Computed values

compound, space group, system, functional, mean in-plane tensile surface stress [N/m]
SnMnF6, "R-3, No. 148", "(0001) facet, outermost layer half a layer of Mn, subsurface 3 F", r²SCAN+U, 0.1